DFT results

cubic Kr in Fm-3m by MACE-MPA-0+D3(BJ) (machine-learned potential) → volume per atom 49 Å³/atom
rhombohedral CsCrTe2 in R3m, -0.5% (0001) biaxial strain by DFT-HSE06 → magnetization M 0.8 μ_B/atom
TiMn2Ga in Fm-3m, on the lattice of TiRu2Ga by DFT-r2SCAN (remark: doubtful) → Debye temperature ΘD from the average sound velocity 408.0 K
cubic Sr2CdSeO6 in Fm-3m by DFT-HSE06 → calculated bandgap 2.3 eV
trigonal Sc2CI2 in P-3m1, (0001) biaxial strain, ε∥ = -1.5%, ε⊥ = 0 by HSE06+D3 → average distance from each atom to its closest neighbor 2.594 Å, minimum distance from Sc to its nearest neighbors 2.381 Å, maximum first-shell Sc–neighbour separation r_max 2.381 Å
hexagonal CsCuSe in P63/mmc by GW (G0W0 from HSE06) → calculated Eg (direct) 1.681 eV
trigonal Pb2Cd2SSe3 in P3m1 by DFT-PBEsol → electron band mass 0.35 m0
tetragonal HfTaGe in P4/nmm, P = 5 GPa by DFT (LDA) → calculated bandgap 0.0 eV
monoclinic InBiS2 in P2/c by DFT-PBEsol → ΔEf -0.4 eV per atom
W2CoPt2Si4 in P3m1 by SevenNet-l3i5 (machine-learned potential) → volume per atom 16 Å³/atom
rhombohedral TaMoSi2 in R-3m by rVV10 → DOS near EF (about ±0.2 eV) 0.900 states/eV per atom, mean Fermi velocity ⟨vF⟩ 3.685 10⁵ m/s
tetragonal SrRhCuGe2 in I-4m2 by PBEsol+DMFT → highest long-lived on-site d-electron moment in the paramagnetic (PM) phase 0.081 μ_B, maximum instantaneous local moment of a d shell 1.146 μ_B, quasiparticle mass enhancement 1.060
orthorhombic Ni5Al6 in Immm, +2% (001) biaxial strain by SCAN → DOS near EF (about ±0.4 eV) 0.389 states/eV per atom
cubic ReNiSn in F-43m, at the lattice parameters of MnNiSn by DFT-PBEsol → incompressibility 202 GPa
monoclinic Nb2NiBi in P21/m by HISS → DOS near EF (about ±0.2 eV) 0.484 states/eV per atom
monoclinic Ca2ZnSb2 in C2/m by DFT-PBEsol → DOS near EF (about ±0.2 eV) 0.176 states/eV per atom